{"formula": "Li4Au5", "sg": "I4/mmm", "xc": "r²SCAN", "formation energy [eV atom⁻¹]": -0.44}
{"formula": "PtNi2", "sg": "P-3m1", "case": "lattice parameters set to Ir2Pt values", "xc": "PBEsol", "average distance from each atom to its closest neighbor [angstrom]": 2.630, "average of the 12 shortest interatomic distances from the Ni site [angstrom]": 2.712}
{"formula": "MnP-type MoAs", "case": "(001) in-plane biaxial strain of -1%", "xc": "LDA", "DOS near E_F (about ±0.2 eV) [states/eV per atom]": 0.594}
{"formula": "C3H4I2O2", "sg": "P21/c", "case": "at 1 GPa", "xc": "DD-RSH-CAM", "calculated smallest direct gap [eV]": 5.299}
{"formula": "CoCa2O3Br", "sg": "P4/nmm", "xc": "r2SCAN+D3(BJ)", "incompressibility [GPa]": 61}
{"formula": "C13H11Br2N2Sb", "sg": "Cm", "case": "-1% biaxial strain in the (001) plane", "xc": "PET-MAD-S 1.6 (machine-learned potential)", "ΔE vs. the undeformed cell [meV per atom]": 0.100, "average in-plane stress (tensile positive) [GPa]": -0.117}
{"formula": "GaZnTi", "sg": "P63/mmc", "xc": "MACE-MPA-0 (machine-learned potential)", "elastic stiffness coefficient c44 [GPa]": 88.88, "ν (Hill average)": 0.202, "longitudinal sound speed in the polycrystalline material [km/s]": 5.815, "transverse elastic wave velocity in the polycrystal [km/s]": 3.554, "θ_D from the mean sound velocity [K]": 472.7}
{"formula": "Y2SSe2", "sg": "R3m", "case": "on the lattice of Bi2SSe2", "xc": "HSE06+D3(BJ)", "calculated smallest direct gap [eV]": 3.380}
{"formula": "Zr2W2Se3Te5", "sg": "P3m1", "case": "lattice parameters set to W2Mo2Se3Te5 values", "xc": "rev-vdW-DF2", "DOS near E_F (about ±0.4 eV) [states/eV per atom]": 0.517}
{"formula": "α-B", "case": "uniaxial [11-20] strain of +1.6%, laterally clamped", "xc": "HSE06", "calculated smallest direct gap [eV]": 2.597, "hole effective mass m_h* harmonically averaged over directions [m₀]": 0.279, "ΔE vs. the undeformed cell [meV per atom]": 2.572, "tension-positive uniaxial stress [GPa]": 7.226, "experiment": "B (amorphous): smallest direct gap = 2.08 eV (298 K, onset of direct absorption, tentative assignment, 0.37 um film, optical absorption); unstrained B (β-rhombohedral, R-3m): hole mass = 1.8 m_e"}
{"formula": "HgPdCs2Br6", "sg": "I4/mmm", "xc": "HSE06", "a-axis length [angstrom]": 8.004, "c lattice constant [angstrom]": 11.45, "ρ_calc [g/cc]": 4.762, "average distance from each atom to its closest neighbor [angstrom]": 2.769, "shortest center-to-vertex distance in the Br coordination polyhedron [angstrom]": 2.453, "maximum first-shell bond length around bromine [angstrom]": 2.460}
{"formula": "Co8RhPt", "sg": "P4/m", "xc": "MS1", "DOS near E_F (about ±0.2 eV) [states/eV per atom]": 0.718, "spin polarisation of the electronic states near the Fermi level [%]": -51.09, "highest spin magnetic moment among all atomic sites [Bohr magnetons]": 1.898}
{"formula": "P2O5", "sg": "P63/mmc", "xc": "HSE06+D3", "remark": "doubtful", "hole effective mass m_h* harmonically averaged over directions [m₀]": 1.894}
{"formula": "NbLa2LiO6", "sg": "P21/c", "case": "uniaxially strained by +0.5% along [001]", "xc": "r²SCAN", "conduction-band effective mass [m₀]": 2.14}
{"formula": "Ni2Co2Fe3Mn3", "sg": "P4mm", "xc": "SevenNet-l3i5 (machine-learned potential)", "formation energy [eV atom⁻¹]": -0.04}
{"formula": "RuCrMo2N4", "sg": "P-3m1", "xc": "RPA@r2SCAN", "formation energy [eV atom⁻¹]": -0.18}
{"formula": "CoV5Si2", "sg": "P-4m2", "xc": "PBEsol", "V/N [Å³/atom]": 12.1}
{"formula": "Cu2IrNi4", "sg": "C2/m", "xc": "HSE06", "DOS near E_F (about ±0.2 eV) [states/eV per atom]": 0.592, "isotropic shear modulus μ (Hill approximation) [GPa]": 88.92, "Young's modulus (Voigt–Reuss–Hill average) [GPa]": 232.7, "ν (Hill average)": 0.308, "longitudinal sound speed in the polycrystalline material [km/s]": 5.280, "transverse elastic wave velocity in the polycrystal [km/s]": 2.780}
{"formula": "ZnMgSSe", "sg": "R3m", "xc": "r2SCAN+SOC", "hole effective mass m_h* harmonically averaged over directions [m₀]": 0.446}
{"formula": "Al5NbW2", "sg": "I4/mmm", "xc": "PBEsol", "elastic stiffness coefficient c33 [GPa]": 253.2, "elastic stiffness coefficient c44 [GPa]": 98.12, "ν (Hill average)": 0.338}
{"formula": "KCsPH5", "sg": "Cm", "xc": "SCAN", "V/N [Å³/atom]": 18.8}
{"formula": "Al5NAs2Bi2", "sg": "R3m", "xc": "PET-OMat-S (machine-learned potential)", "V/N [Å³/atom]": 24.2}
{"formula": "Ta6Nb2HfC6", "sg": "Immm", "xc": "PBEsol", "formation energy [eV atom⁻¹]": -0.67}
{"formula": "Ga4BPAs4", "sg": "Imm2", "case": "(100) in-plane biaxial strain of -1%", "xc": "vdW-DF3-opt2", "ΔE vs. the undeformed cell [meV per atom]": 2.548, "average in-plane stress (tensile positive) [GPa]": -1.702}
{"formula": "Pb3Cd2S3Se2", "sg": "R-3m", "xc": "HSE06", "remark": "doubtful: it includes the strain energy of another functional's geometry", "formation energy [eV atom⁻¹]": -0.57}
{"formula": "KAlSe2", "sg": "I4/mcm", "case": "-2.4% biaxial strain in the (001) plane", "xc": "r²SCAN", "strong-absorption onset (α = 10 μm⁻¹) [eV]": 4.306, "spectral reflectance at 589 nm [%]": 15.97, "n(589 nm)": 2.331, "extinction coefficient at 589 nm": 0.000, "n(193 nm)": 2.745, "extinction coefficient at 193 nm": 2.013}
{"formula": "Ni3Ti-type Pt3Ti", "case": "+2% biaxial strain in (0001), no Poisson relaxation", "xc": "r²SCAN", "remark": "doubtful: the average over energy may be far from the value at the Fermi level itself, and can even change the other way", "DOS near E_F (about ±0.4 eV) [states/eV per atom]": 0.521}
{"formula": "SnLi2Te3", "sg": "Cm", "case": "ordered Cm structure", "xc": "LDA", "remark": "doubtful: it includes the strain energy of another functional's geometry", "formation energy [eV atom⁻¹]": -0.45}
{"formula": "C4H6", "sg": "C2/m", "xc": "HSE06+D3(BJ)", "calculated energy gap [eV]": 6.09}
{"formula": "W13Ta3", "sg": "Amm2", "case": "uniaxially strained by -2% along [010]", "xc": "PBEsol", "calculated energy gap [eV]": 0.00}
{"formula": "Ta2HgO6", "sg": "P42/mnm", "xc": "HSE06", "V/N [Å³/atom]": 12.7}
{"formula": "CdPd7", "sg": "Fm-3m", "case": "+2.4% biaxial strain in (110), no Poisson relaxation", "xc": "LDA", "calculated energy gap [eV]": 0.00}